Computed values

La3RhPt2In3 (space group P31m) by r2SCAN+rVV10 → density of states within about 0.4 eV of the Fermi level 0.672 states/eV per atom
tetragonal RhTa2Zr2 (space group I4/mmm) by r2SCAN+D3(BJ) → density of states within about 0.2 eV of the Fermi level 0.952 states/eV per atom
hexagonal CaBaAs2 (space group P-6m2), (11-20) surface, 11.8 Å film by r2SCAN → work function 2.78 eV
Y4SiSb2 (space group I-42d), Lu substituting for Y, 1 in 16 by r2SCAN → density of states within about 0.4 eV of the Fermi level 0.765 states/eV per atom
tetragonal Rb2TeBr4I2 (space group I4/m), (101) surface, 12.7 Å film by HSE06 → mean distance to the nearest neighbour 2.955 Å, distance between the film's outermost nuclei 10.75 Å, shortest distance between two atoms 2.703 Å
tetragonal YMg2 (space group I41/amd) by PBEsol → density of states within about 0.4 eV of the Fermi level 1.003 states/eV per atom, shear modulus (Hill average) 16.64 GPa, Young's modulus (Hill average) 43.78 GPa, elastic constant C11 48.16 GPa, elastic constant C12 41.75 GPa, elastic constant C13 33.73 GPa
tetragonal V8N (space group P42/mnm) by PBEsol → elastic constant C33 354.4 GPa, elastic constant C44 57.68 GPa, Poisson's ratio (Hill average) 0.353, longitudinal speed of sound in a polycrystal 6.983 km/s, transverse speed of sound in a polycrystal 3.327 km/s, elastic Debye temperature 485.0 K
orthorhombic InAg2Mg8 (space group Imm2), Sn_In center, 1 in 4 by r2SCAN → lattice constant a 4.731 Å, lattice constant b 14.12 Å, lattice constant c 6.952 Å, mean distance from the doped site to its 9 nearest neighbours 3.006 Å, change in volume per atom 0.120 %
orthorhombic Nb3TaSe8 (space group Imm2) by r2SCAN+D3(BJ) → density of states within about 0.4 eV of the Fermi level 0.661 states/eV per atom, energy of mixing from TaSe2 and NbSe2 in the P63/mmc structure -2.616 meV/atom
half-Heusler LuPtSb (space group F-43m), (110) surface, 9.1 Å film by PBEsol → surface energy 1.35 J/m2
Sr2Cu4AlGe3 (space group P-4m2), neutral Cu vacancy (site 2 of 3), 30-atom cell, from the pure elements by optB88-vdW (remark: doubtful: it includes the strain energy of another functional's geometry) → formation energy 0.85 eV
orthorhombic GeSi8C (space group Imm2) by r2SCAN → lattice constant a 3.703 Å, lattice constant b 3.709 Å, lattice constant c 26.39 Å
cubic BFN (space group Fm-3m), S_O center, 1 in 24 by vdW-DF2 (remark: not the ground state; doubtful: it includes the strain energy of another functional's geometry) → substitution energy 3.28 eV
perovskite strontium hafnium sulfide (space group Pnma), Sc_Sr center, 1 in 8 by r2SCAN+rVV10 (remark: doubtful) → substitution energy 1.54 eV
TaNb3S8 (space group R3m) by rev-vdW-DF2 (remark: doubtful: the cells may differ in a second way, such as a distortion that only some of them made, so their differences needn't come from the stated change) → density of states within about 0.4 eV of the Fermi level 0.685 states/eV per atom, energy of mixing from TaS2 and NbS2 in the R3m structure -2.489 meV/atom
orthorhombic Pd5PtLa2 (space group Pbam), neutral V_La center, 32-atom cell by r2SCAN+SOC → density of states within about 0.4 eV of the Fermi level 0.537 states/eV per atom